CrB-type YSi in Cmcm, No. 63
functional: r²SCAN+rVV10
cohesive energy: 5.50 eV per atom

alunite (KAl3(SO4)2(OH)6)
functional: r2SCAN
cohesive energy: 4.72 eV per atom

delta-TiN
functional: r2SCAN
cohesive energy: 6.68 eV per atom
expt.: cohesive energy = 6.7 eV per atom (rock-salt)

ZnS2 in Pa-3
functional: r2SCAN
cohesive energy: 2.95 eV per atom

Co3O4 in Fd-3m
functional: r2SCAN
cohesive energy: 5.01 eV per atom
expt.: cohesive energy = 3162 kJ/mol (298 K)

zinc-blende CuCl in F-43m
functional: r2SCAN
cohesive energy: 3.15 eV per atom
expt.: cohesive energy = 3.16 eV per atom (heats of formation)

α-SrSiO3
functional: r²SCAN+rVV10
cohesive energy: 6.37 eV per atom

CdI2-type TiCl2, at the r2SCAN+U+rVV10 geometry
functional: RPA
remark: it relaxed far from the starting structure
cohesive energy: 3.97 eV per atom

monoclinic Au1 Cl4 Rb1 in C2/c, No. 15
functional: r2SCAN
cohesive energy: 2.67 eV per atom

pyrochlore KOs2O6
functional: r²SCAN+rVV10
cohesive energy: 5.24 eV per atom

orthorhombic C1 Mo2 in Pbcn, No. 60
functional: r²SCAN+rVV10
cohesive energy: 6.72 eV per atom
expt.: C1 Mo2 (β, hexagonal, P63/mmc): cohesive energy = 7.18 eV per atom (atomization energy from thermochemical data at 298 K)

Tl2O in R-3m, on the r2SCAN+rVV10 structure
functional: RPA
cohesive energy: 2.96 eV per atom
expt.: cohesive energy = 2.69 eV per atom (heats of formation)

orthorhombic Cl2 Hg1 in Pnma, No. 62, lattice parameters and atomic positions from r2SCAN+rVV10
functional: RPA
cohesive energy: 1.66 eV per atom
expt.: cohesive energy = 529 kJ/mol (enthalpy of atomisation at 298 K)

stibnite Sb2S3 in Pnma, on the r2SCAN+rVV10 structure
functional: diffusion Monte Carlo
cohesive energy: 3.04 eV per atom
expt.: cohesive energy = 3.12 eV per atom (heats of formation)

HfB2O5 in P21/c
functional: r2SCAN
cohesive energy: 7.16 eV per atom

danburite (CaSi2B2O8)
functional: r²SCAN+rVV10
cohesive energy: 6.67 eV per atom

orthorhombic C1 Cs1 N1 S1 in Pnma, No. 62
functional: r2SCAN
cohesive energy: 4.57 eV per atom

rhombohedral N4 Th3 in R-3m, No. 166
functional: r2SCAN
cohesive energy: 7.12 eV per atom

1T-PtS2 in P-3m1, on the r2SCAN+rVV10 structure
functional: AFQMC
cohesive energy: 4.38 eV per atom
expt.: cohesive energy = 4.25 eV per atom (heats of formation)

SnGeS3 in P21/c
functional: r2SCAN
cohesive energy: 3.62 eV per atom

cotunnite-type PbBr2
functional: r2SCAN
cohesive energy: 2.89 eV per atom
expt.: cohesive energy = 2.4 eV per atom

rock salt MnO in Fm-3m, No. 225, at the r2SCAN+U geometry
functional: RPA
cohesive energy: 4.44 eV per atom
expt.: cohesive energy = 915.1 kJ/mol (enthalpy of atomisation at 298 K)

low-temperature GeS2 in Fdd2, No. 43
functional: r²SCAN+rVV10
cohesive energy: 3.80 eV per atom
expt.: GeS2 (phase not stated): cohesive energy = 3.63 eV per atom (heats of formation)

rock-salt SnTe in Fm-3m
functional: r2SCAN
cohesive energy: 3.03 eV per atom
expt.: cohesive energy = 568 kJ/mol (heats of formation)

hexagonal As2 Eu1 In2 in P6_3/mmc, No. 194
functional: r2SCAN
cohesive energy: 3.34 eV per atom

zero-dimensional perovskite Cs4PbBr6 in R-3c, No. 167
functional: r²SCAN+rVV10
cohesive energy: 3.18 eV per atom

ThCr2Si2-type BaPd2As2
functional: r2SCAN
cohesive energy: 4.02 eV per atom

SbO2 in Pna21, on the r2SCAN structure
functional: RPA
cohesive energy: 4.06 eV per atom
expt.: SbO2 (phase not stated): cohesive energy = 4.1853 eV per atom (0 K)

alpha-BeBr2
functional: r²SCAN+rVV10
cohesive energy: 3.42 eV per atom
expt.: cohesive energy = 220.1 kcal/mol

hexagonal P4O10 in R3c
functional: r²SCAN+rVV10
cohesive energy: 5.15 eV per atom
expt.: cohesive energy = 4.9512 eV per atom (hexagonal, 0 K)

chalcopyrite CdSnP2 in I-42d, No. 122
functional: r²SCAN+rVV10
cohesive energy: 3.14 eV per atom

sulvanite Cu3NbSe4 in P-43m
functional: r2SCAN
cohesive energy: 4.14 eV per atom